Calculated properties

compound, space group, system, method, remark, result
MoS2 (molybdenum disulphide), -, "Ru_i migration, bulk 2H, q=0", CCSD(T) embedded in RPA+, "At the highest saddle the closed shell isn't the lowest electronic state; If the spin changes on the way, to 2 unpaired electrons, the barrier in r2SCAN could be as low as 0.87 eV; If the spin changes on the way, to 2 unpaired electrons, the barrier in HSE06 could be as low as 0.78 eV; The program warned of gap_may_close; The region's orbitals weren't clearly set apart from the rest in both structures, so the two regions may not be alike; The program warned of embedding_orbital_count_uncertain and gap_may_close; this method missed its lab check", diffusion barrier in the (0 0 1) plane 1.23 eV
BN (boron nitride), -, "S_i migration, hexagonal, q=0", RPA+ on r2SCAN's orbitals, this method missed its lab check, diffusion barrier in the (0 0 1) plane 0.13 eV
GaAs (gallium(III) arsenide), -, "C_i migration, q=0, unpaired electrons: 2", r2SCAN, "The search reached its limit of time before it had tried every likely hop, so a lower path is likelier than usual; If the spin changes on the way, to 0 unpaired electrons, the barrier in r2SCAN could be as low as 0.86 eV; If the spin changes on the way, to 0 unpaired electrons, the barrier in HSE06 could be as low as 0.87 eV", 3D migration barrier 1.09 eV
ZrO2 (zirconium dioxide), -, "migration of the Sn_Zr–Vac_Zr pair, monoclinic, q=-4", HSE06, this method missed its lab check, barrier height for migration in the [0 0 1] direction 2.43 eV
HfO2, -, "Ru migration by the interstitial mechanism, monoclinic, charge +1, unpaired electrons: 1", HSE06, this method missed its lab check, diffusion barrier in the (1 0 0) plane 3.26 eV
In2O3, -, "Na migration by the interstitial mechanism, bixbyite, charge +1", HSE06, this method missed its lab check, 3D migration barrier 1.14 eV
YF3 (yttrium trifluoride), Pnma, "Sb_i migration, orthorhombic, q=-1", r2SCAN, "The r2SCAN search in 64 sites also met a path whose top is at only about 0.5 eV; The lowest form's or the saddle's largest moves, in the smaller cell and then in HSE06, add up to over 0.8 Å, so HSE06's value is less sure", migration energy in the (0 1 0) plane 0.82 eV; upper limit of the migration energy for three-dimensional diffusion 1.15 eV
ferroelectric LN, R3c, "migration of the lithium vacancy, ion charge: 1, path: the easiest", r2SCAN on a learned potential's paths, -, activation barrier for hopping 1.29 eV
ordered BaZr0.5Ti0.5O3, Fm-3m, "Ba_i migration, ion charge: 2, path: the easiest", r2SCAN on a learned potential's paths, -, activation barrier for hopping 0.34 eV
SiC (silicon carbide), F-43m, "Fe_i migration, 3C, q=+2", HSE06, "At the highest saddle the closed shell isn't the lowest electronic state; If the spin changes on the way, to 4 unpaired electrons, the barrier in r2SCAN could be as low as 2.76 eV; If the spin changes on the way, to 4 unpaired electrons, the barrier in HSE06 could be as low as 2.55 eV; If the spin changes on the way, to 2 unpaired electrons, the barrier in r2SCAN in the smaller cell could be as low as 2.86 eV", 3D migration barrier 3.53 eV
Cd8Te7Se, F-43m, "Cd migration by the vacancy mechanism, charge: 2, path: the easiest", r2SCAN+rVV10 on a learned potential's paths, -, activation barrier for hopping 0.89 eV
SnO2 (stannic oxide), P4_2/mnm, "migration of the Mg_Sn–Vac_Sn pair, rutile, q=-6", HSE06, "r2SCAN's barrier changed by -0.51 eV from the smaller supercell to the larger, so it may not be converged in the cell's size; The guest and the vacancy have formal charges of one sign, so they may repel, and be kept together only by the definition; In r2SCAN a form with the empty site further from the guest, or the host further rearranged, lies up to 1.0 eV below the lowest compact form; In r2SCAN, at the lowest form, a mostly filled level lies 0.35 eV above the host's conduction edge, so with that method's gap the defect may not hold this charge there", 3D migration barrier 1.75 eV; peak energy of the highest guest-atom jump 1.65 eV